{"formula": "aqueous conversion of [Ce(C3H2O4)2(H2O)4]⁻ (square antiprismatic, doublet, ligand bound by 4 carboxyl O) to [Ce(C3H2O4)2(H2O)4]⁻ (capped octahedral, doublet, ligand bound by 3 carboxyl O)", "case": "ligand, in any protonation state: malonate", "xc": "ωB97M-V/SMD//B3LYP-D4 with no outer waters", "remark": "not checked against measurements", "ΔG°(25 °C) [kJ mol⁻¹]": 18.1}
{"formula": "wurtzite-phase Ga₀.₆₇Sc₀.₃₃N (0001) layer between two grounded Hf-terminated HfN (111) contacts", "case": "8 cation planes across the film, ordered cation sublattice with zigzag chains of the minority species, film's in-plane lattice imposed on NaCl-type HfN, no domain walls", "xc": "PBEsol on r²SCAN+rVV10 geometries", "remark": "the same calculation in r2SCAN+rVV10 missed its lab check; an interface reacted; sensitive to the k-mesh; includes any change in the interface's bonding", "n-type Schottky barrier for P away from the electrode relative to P toward it [eV]": 0.26}
{"formula": "amorphous indium gallium zinc oxide with an atomic ratio of In:Ga:Zn = 1:2:1", "case": "O atom (bonded to 1 In and 2 Ga; 3.02 Å from the defect) at an O vacancy holding two H (charge +2; as one H on metal and a hydroxyl; the missing O was bonded to 2 Ga and 1 Zn; nearest metals Ga at 1.7 Å, Zn at 2.1 Å, Ga at 2.9 Å, Ga at 3.1 Å and Zn at 3.3 Å)", "xc": "LAK on r²SCAN geometries", "remark": "such values missed their lab check; a learned potential made the glass; includes a lasting rearrangement of the glass", "oxygen-17 quadrupolar coupling C_Q [MHz]": 4.26}
{"formula": "monoclinic zirconia", "sg": "P2₁/c", "case": "Y–F defect pair (YZr–FO), defect charge +1, S = 1/2, O position (3 × Zr, d_avg = 2.09 Å), ~C1 point symmetry", "xc": "r²SCAN on HSE06 geometries", "total fluorine spin population [electrons]": 0.00, "total oxygen spin population [electrons]": 1.05, "total yttrium spin population [electrons]": 0.00, "total zirconium spin population [electrons]": -0.05}
{"formula": "amorphous SnO2", "case": "one Kr atom", "xc": "r²SCAN+rVV10", "remark": "not checked against measurements; a learned potential made the glass; in some cells a lower path may be missing, or what the saddle joins is unconfirmed, or one of the path's saddles is unconfirmed, so the barrier may be too low, or the top is approximate, as no saddle converged", "median permeation activation energy E_P (5 cells, maximum along the most favorable pathway through the glass, measured from the free gas) [eV]": 5.97, "activation energy for permeation with ZPE correction (peak of the most favourable route through the glass, measured from the free gas, median across 5 cells) [eV]": 5.99, "activation energy for diffusion, from the most stable site to the top of the easiest path through the glass (median of 5 cells) [eV]": 3.55, "zero-point-corrected migration barrier (maximum along the most favorable pathway through the glass, referenced to the deepest site, median of 5 simulation cells) [eV]": 3.55}
{"formula": "amorphous InGaZnO4 with 6.9 OH per nm²", "case": "band of the bend of OH bonded to two Zn (mixed with the Ga-O stretch of OH bonded to Ga; the 3rd highest in wavenumber of 3 such; one mode per cell), 1.2 nm² cell", "xc": "r²SCAN+rVV10", "remark": "one small patch, and a learned potential made the glass", "fraction of the band's vibrational character from the assigned motion [%]": 47}
{"formula": "HZO (HfZrO₄)", "sg": "Cmmm", "case": "Cr atom occupying a Zr lattice site (CrZr)", "xc": "HSE06", "remark": "this method missed its lab check", "lowest stable charge state [e]": -2}
{"formula": "indium phosphide (InP)", "sg": "F-43m", "case": "Cd on In's site at the P core of the 30° Shockley partial, Burgers vector 1/6⟨112⟩, line along ⟨110⟩, glide plane (111), core structure: glide set, with its core atoms paired along the line, one defect per 16.7 Å of line", "xc": "r2SCAN", "remark": "this method missed its lab check in Si; includes the potential of a charged line, which depends on the cell", "E_b to the dislocation (E_b > 0 attractive), E_F − E_VBM = 0.49 eV [eV]": 0.38, "E_b to the dislocation (E_b > 0 attractive), E_F − E_VBM = 0.99 eV [eV]": 0.38}
{"formula": "amorphous In-Zn-O with In:Zn = 1:5", "case": "Zn atom (bonded to 4 O; 2.91 Å from the defect) at interstitial H (charge -1; as H on metal; nearest metals In at 1.8 Å, Zn at 2.7 Å, In at 2.8 Å, Zn at 2.9 Å and Zn at 2.9 Å)", "xc": "HSE06 on r²SCAN geometries", "remark": "such values missed their lab check; a learned potential made the glass; usually not the lowest form at this charge; includes a lasting rearrangement of the glass", "⁶⁷Zn quadrupolar coupling constant C_Q [MHz]": 7.6}
{"formula": "H₃PO₄ + Si(OH)₂(CH₂OH)(OSiH₃) → Si(OH)₂(CH₂OH)(OP(O)(OH)₂) + SiH₃(OH) in water", "case": "solutes in molecular (undissociated) form, 1 M in pure water, implicit solvation only", "xc": "LC-ωPBE-D3(BJ)/SMD//B3LYP-D4", "remark": "checked against only a few measurements", "Gibbs free energy change for the reaction at 25 °C [kJ mol⁻¹]": -1.9}
{"formula": "Si₃H₈* + I* → SiH₃SiH₂SiH₂* + HI* on Si-terminated TaSi₂(10-12) with an I precoverage of 6.5 per nm²", "case": "surface cell area 1.53 nm²", "xc": "harmonic transition-state theory on RPBE//rev-vdW-DF2", "remark": "the surface itself rearranges; an adsorbed state may be short-lived; the barrier may be too high, as the path starts above the reactants' lowest state; the layer rearranges into a higher form than its reference, and a lower one may exist; the search may have missed a lower arrangement of the layer; a lower path, on which other bonds change too, may exist", "log10 k_b (s⁻¹ per site, unit coverages) at 300 °C": -3.6}
{"formula": "reaction Ni(iPr-amd)2(g) + 1/2 [AlCl3]2(g) + 1/2 H2(g) → NiAl(s) + 2 CH3CH(CH3)NC(CH3)NC(CH3)CH3(g) + 3 HCl(g)", "case": "iPr-amd: N,N'-diisopropylacetamidinate", "xc": "r²SCAN+rVV10//rev-vdW-DF2", "remark": "this method missed its lab check, putting depositions too far uphill", "E_elec(products) − E_elec(reactants) [eV]": 3.56, "ΔG at 200 °C with each gas at 1 bar [eV]": 0.81, "ΔG at 300 °C with each gas at 1 bar [eV]": 0.30, "ΔG at 400 °C with each gas at 1 bar [eV]": -0.19}
{"formula": "perovskite polymorph of KNbO₃", "case": "(110) epitaxial film at a biaxial misfit strain of 0%, R3m phase", "xc": "HSE06 on r²SCAN+rVV10 geometries", "remark": "not checked against measurements; one mode may be slightly unstable", "calculated E_gap [eV]": 3.57}
{"formula": "Mg diffusion along the coincidence interface of Cu(111) with two sheets of graphene", "case": "matched at 12:13 surface cells, rotated by 16.1°, graphene strained by -1.5% and -1.5%", "xc": "RPBE+D4", "remark": "the same calculation in r2SCAN missed its lab check; an idealized interface; its electronic state is unsure; its dispersion energy is unsure", "ΔE_seg (reference: most stable solute site in bulk Cu, negative = segregation favored) [eV]": -1.08}
{"formula": "BN", "sg": "F-43m", "case": "Mn on B's site, charge +2, spin 1, about Td symmetry, nucleus: Mn with 4 N at 1.73 Å, part of the defect and with the most spin", "xc": "HSE06", "remark": "transition-metal guests' couplings missed their lab check; the orbital term is left out, and may be large", "⁵⁵Mn A-tensor principal component (smallest in magnitude) [MHz]": -45.4, "principal value of A(⁵⁵Mn) with the second-largest magnitude [MHz]": -45.4, "largest-magnitude principal value of the ⁵⁵Mn hyperfine tensor [MHz]": -45.4, "⁵⁵Mn A_iso (core-polarisation contribution) [MHz]": -272}
{"formula": "monoclinic hafnium oxide", "case": "Nb atom occupying a Hf lattice site (NbHf), ground-state structure at each charge state q", "xc": "HSE06", "remark": "not checked against measurements", "acceptor ionization energy (0/-) [eV]": 4.51, "pressure coefficient of the (0/-1) transition level relative to the valence band maximum [meV/GPa]": 21, "pressure coefficient of E_C − ε(0/-1) [meV/GPa]": -21}